First-principles data

Task: estimate the DFT-r2SCAN result for the (010) face of NaC [No. 71] (16.2 Å thin film).
Answer: E_surf 0.56 J m⁻²

Q: What does r²SCAN+D3(BJ)-ATM give for Ti3Se [Cmcm]?
A: The ΔH_f is -0.75 eV per atom.

Q: What does SOGGA give for Co₃MoW₂ [No. 25] (remark: doubtful: it includes the strain energy of another functional's geometry)?
A: The ΔH_f is 0.14 eV per atom.

Q: What does DFT-r2SCAN give for the (110) face of In₂Sc₂YN₅ [No. 139] (4.6 Å thin film)?
A: The valence band maximum below the vacuum level is 3.74 eV.

Task: estimate the DFT-r2SCAN result for Co₃RuNb₂ [No. 166].
Answer: average DOS within approximately ±0.4 eV of the Fermi level 1.396 states/eV per atom

Q: What does DFT-r2SCAN give for Zn substituting for Al (14-fold site) in Ru2PtAl3 [Cmmm] (1 in 12)?
A: The energy of substitution is 1.72 eV.

Task: estimate the MS0 result for a neutral Mo vacancy (next to 5 S and 1 Te) in a sheet of Mo3S5Te (27-atom cell, from the pure elements) (remark: doubtful: it includes the strain energy of another functional's geometry).
Answer: E_f 6.35 eV

Q: What does DFT-HSE06 give for the (11-20) surface of FeCoPtNi [R3m] (7.8 Å film) (remark: doubtful: it includes the strain energy of another functional's geometry)?
A: The E_surf is 1.86 J m⁻².